Computed values

TiSi2 in Fddd, Nb on Si's site, with a the shortest axis and c the longest
functional: DFT-r2SCAN
remark: not checked against measurements
formation energy relative to the most stable Nb site in the extreme Ti-rich limit, where a native defect has zero formation energy: 0.70 eV
formation energy relative to the most stable Nb site in the extreme Si-rich limit, where a native defect has zero formation energy: 6.19 eV
defect formation energy relative to the lowest-energy Nb site, with chemical potentials halfway between their extremes: 3.44 eV